First-principles data

Ca3(PO4)2 [R-3m] by DD-RSH-CAM → computed band gap 9.6 eV
Cu2SiTe2Se [Cmc21], (010) surface by r2SCAN → surface energy 0.3 J/m²
(001)-oriented BaZn surface [Pnma, orthorhombic] by r2SCAN → surface energy 0.5 J/m²
MnNiSi2 [P2_1/m, monoclinic] by r2SCAN → volume 12 Å³ per atom
Zr3O3N2 [Cmcm] by HSE06+D3 → volume 14 Å³ per atom
LaTcN3 [C2/c] by r2SCAN → computed band gap 0.0 eV
Zr7Ir3 [P6_3mc, hexagonal] by r2SCAN → density 9.52 g/cm³, energy above competing phases 28 meV/atom, cohesive energy 6.78 eV/atom, states at Fermi level 0.85 per eV per atom
ordered Rb0.5Na0.5TaO3 [P4/mmm, tetragonal] by r²SCAN+rVV10 → density 7.46 g/cm³, energy above competing phases 16 meV/atom, cohesive energy 6.45 eV/atom